First-principles data

When the (0001) surface of ScAl7O12 in R-3 (another cut) is calculated with DFT (r2SCAN), the surface energy is 1.69 J m⁻².

When the (110) surface of Ni9Rh2O12 in C2/m is calculated with r2SCAN+U, the surface energy is 1.87 J m⁻².

We ran DFT (r2SCAN) on the (210) face of Cr3Si-type PtTi$_3$ and found that its surface energy is 2.20 J m⁻².

We ran r2SCAN+U on the (10$\bar{1}$) face of monoclinic Ba$_2$MnO$_3$ in C2/c and found that its surface energy is 0.62 J m⁻².

When the (0001) face of hexagonal Gd$_2$H$_2$KS$_2$ in P6$_3$/mmc (another cut) is calculated with DFT (r2SCAN), the surface energy is 0.90 J m⁻².

When the (102) face of orthorhombic ordered Ta$_{0.5}$Nb$_{0.5}$N in Pmm2 is calculated with DFT (r2SCAN), the surface energy is 3.20 J m⁻².

We ran DFT (r2SCAN) on the (210) face of cubic HfMgPtZn in F$\bar{4}$3m and found that its surface energy is 1.54 J m⁻².

When the (001) surface of Y2Ru2Sn in Immm is calculated with DFT (r2SCAN), the surface energy is 1.31 J m⁻².

When the (51-1) surface of Ti2Pd5 in C2/c is calculated with DFT (r2SCAN), the surface energy is 1.80 J m⁻².

When the (212) face of orthorhombic Co$_4$Ga$_3$Ta in Pmmn is calculated with DFT (r2SCAN), the surface energy is 1.96 J m⁻².

When the (10$\bar{1}$0) face of hexagonal Ga$_4$O$_9$Sc$_2$ in P6$_3$/mcm is calculated with DFT (r2SCAN), the surface energy is 1.30 J m⁻².

When the (112) surface of RuIr2Sn7 in I4/mmm is calculated with DFT (r2SCAN), the surface energy is 0.92 J m⁻².

When the (0001) face of rhombohedral Cu$_5$LiNaSi$_5$Sr$_2$Th$_2$ in R3m is calculated with r2SCAN+rVV10, the surface energy is 0.44 J m⁻².

We ran DFT (r2SCAN) on the (211) face of cubic AlO$_6$Pb$_2$Ta in Fm$\bar{3}$m and found that its surface energy is 0.96 J m⁻².

When the (100) face of monoclinic AlO$_4$W in P2$_1$/c is calculated with r2SCAN+U, the surface energy is 1.36 J m⁻².

We ran DFT (r2SCAN) on the (001) surface of ZrAl2Sn in I4/mmm and found that its surface energy is 1.17 J m⁻².

We ran DFT (r2SCAN) on a (321) slab of NdCu3Ni4O12 in Im-3, #204 and found that its surface energy is 1.54 J m⁻².

We ran DFT (r2SCAN) on the (114) surface of TiW2MnFe5Al3 in I-4m2 (no spin) and found that its surface energy is 3.48 J m⁻².

We ran r2SCAN+rVV10 on the (11$\bar{2}$1) face of trigonal ordered BeTe$_{0.25}$Se$_{0.75}$ in P3m1 (remark: may be polar) and found that its surface energy is 0.64 J m⁻².

When the (100) face of cubic Mn$_3$N$_4$Sc in Pm$\bar{3}$m is calculated with DFT (r2SCAN), the surface energy is 1.04 J m⁻².

When the (212) face of orthorhombic BiLiO$_6$SZn in Pnma is calculated with DFT-PBEsol, the surface energy is 0.46 J m⁻².

When the (331) surface of AgI in Fm-3m (another cut) is calculated with r2SCAN+rVV10, the surface energy is 0.36 J m⁻².

We ran r2SCAN+rVV10 on the (110) face of cubic InTe$_3$Th$_4$ in Im$\bar{3}$m and found that its surface energy is 1.00 J m⁻².

We ran DFT (r2SCAN) on the (201) face of monoclinic AlInS$_3$ in Cc and found that its surface energy is 0.40 J m⁻².

We ran DFT (r2SCAN) on the (100) face of monoclinic BiCl$_4$Cu in P2$_1$/c and found that its surface energy is 0.07 J m⁻².

We ran DFT (r2SCAN) on the (103) surface of BaSrCaH4F2 in I4mm and found that its surface energy is 0.33 J m⁻².

When the (101) face of orthorhombic Au$_6$Ba$_5$ in Cmmm is calculated with DFT (r2SCAN), the surface energy is 0.49 J m⁻².

When the (11$\bar{2}$6) face of rhombohedral ordered Cd$_{0.5}$Zn$_{0.5}$O in R$\bar{3}$m is calculated with DFT (r2SCAN), the surface energy is 0.95 J m⁻².

When the (010) surface of B2AsP in Pna21 is calculated with r2SCAN+rVV10, the surface energy is 1.73 J m⁻².

We ran r2SCAN+rVV10 on the (100) surface of SnSiSe4 in I-4 and found that its surface energy is 0.51 J m⁻².

We ran r2SCAN+rVV10 on the (01-12) surface of Y2Mg2NiCuBi4 in R3m (no spin) and found that its surface energy is 0.97 J m⁻².

We ran DFT (r2SCAN) on the (110) face of orthorhombic BFe$_2$Mn in Pnma and found that its surface energy is 2.54 J m⁻².